First-principles data

Compound  System  Method  Remark  Eth (thermochemical, 0 K) [eV]
TaF3Cl + F⁻ channel of DEA to gaseous TaF4Cl  -  r²SCAN-D4//ωB97X-D3(BJ)  not checked against measurements  2.71
gas-phase dissociative electron attachment e⁻ + SnMe(OH) → SnMe + OH⁻  -  PBE0-D3(BJ)//ωB97X-D3(BJ)  not checked against measurements  2.23
the gas-phase ion-pair formation e⁻ + SeH(SH) → SeH⁺ + SH⁻ + e⁻  -  r²SCAN-D4//ωB97X-D3(BJ)  not checked against measurements  9.95
gas-phase dissociative ionization e⁻ + SeH(iPr) → SeH + iPr⁺ + 2 e⁻  -  CCSD(T)//ωB97X-D3(BJ)  not checked against measurements  10.00
gas-phase EI fragmentation CHF2I + e⁻ → [CHF2]⁺ + I + 2e⁻  -  r²SCAN-D4//ωB97X-D3(BJ)  -  10.97
dissociative electron attachment to gas-phase HSCH2CH2SH yielding CH2SH⁻ + CH2SH  parent molecule: 1,2-ethanedithiol  B2GP-PLYP-D3(BJ)//ωB97X-D3(BJ)  not checked against measurements  2.74
SiI2 + O⁻ channel of DEA to gaseous SiOI2  -  PBE0-D3(BJ)//ωB97X-D3(BJ)  not checked against measurements  3.99
gas-phase dissociative ionization e⁻ + Sn(SiMe3)Cl3 → SnCl3 + SiMe3⁺ + 2 e⁻  -  ωB97M-V//ωB97X-D3(BJ)  not checked against measurements  9.23
gas-phase EI fragmentation FeOF2 + e⁻ → [FeF2]⁺ + O + 2e⁻  -  r²SCAN-D4//ωB97X-D3(BJ)  not checked against measurements; the double hybrid and the other functionals disagree  13.59
the gas-phase dissociative ionization e⁻ + WClBr2 → WClBr + Br⁺ + 2 e⁻  -  r²SCAN-D4//ωB97X-D3(BJ)  not checked against measurements; a ground state's spin is unsure  15.71
the gas-phase dissociative ionization e⁻ + BrCN → CN + Br⁺ + 2 e⁻  parent molecule: cyanogen bromide  CCSD(T)//ωB97X-D3(BJ)  -  15.38
the gas-phase dissociative ionization e⁻ + WCl5(SMe) → WCl4(SMe)⁺ + Cl + 2 e⁻  -  r²SCAN-D4//ωB97X-D3(BJ)  not checked against measurements  10.12
the gas-phase dissociative ionization e⁻ + CaBr → Ca⁺ + Br + 2 e⁻  -  r²SCAN-D4//ωB97X-D3(BJ)  not checked against measurements  9.81
the gas-phase dissociative ionization e⁻ + NbCl4(NCO) → NbCl4⁺ + NCO + 2 e⁻  -  B2GP-PLYP-D3(BJ)//ωB97X-D3(BJ)  not checked against measurements  11.06
gas-phase ion-pair dissociation e⁻ + PF5 → PF4⁺ + F⁻ + e⁻  -  PBE0-D3(BJ)//ωB97X-D3(BJ)  not checked against measurements  9.84
gas-phase dissociative electron attachment e⁻ + TiF4(NHMe2) → TiF3(NHMe2)⁻ + F  -  PBE0-D3(BJ)//ωB97X-D3(BJ)  not checked against measurements; a ground state's spin is unsure  5.37
gas-phase dissociative ionization e⁻ + GeH3(NHMe) → GeH2(NHMe) + H⁺ + 2 e⁻  -  ωB97M-V//ωB97X-D3(BJ)  not checked against measurements  16.82
the gas-phase dissociative ionization e⁻ + CoCl(OH) → CoCl + OH⁺ + 2 e⁻  -  PBE0-D3(BJ)//ωB97X-D3(BJ)  not checked against measurements  17.02
the gas-phase dissociative ionization e⁻ + IrBr(CO)2 → Ir(CO)2⁺ + Br + 2 e⁻  -  B2GP-PLYP-D3(BJ)//ωB97X-D3(BJ)  not checked against measurements; a ground state's spin is unsure  12.02
the gas-phase dissociative ionization e⁻ + AsH(vinyl) → As(vinyl)⁺ + H + 2 e⁻  -  ωB97M-V//ωB97X-D3(BJ)  not checked against measurements  11.11
dissociative attachment of a free electron to CF3OCF3 (gas phase, products CF3OCF2⁻ and F)  parent molecule: bis(trifluoromethyl) ether  r²SCAN-D4//ωB97X-D3(BJ)  not checked against measurements  3.23
the gas-phase dissociative ionization e⁻ + AlMe(SH) → Al(SH)⁺ + CH3 + 2 e⁻  -  CCSD(T)//ωB97X-D3(BJ)  not checked against measurements  10.26
gas-phase dissociative ionization e⁻ + BH2(vinyl) → BH(vinyl) + H⁺ + 2 e⁻  -  CCSD(T)//ωB97X-D3(BJ)  not checked against measurements  18.04
gas-phase dissociative ionization e⁻ + Hf(SiMe3)Cl3 → HfCl3 + SiMe3⁺ + 2 e⁻  -  r²SCAN-D4//ωB97X-D3(BJ)  not checked against measurements  8.82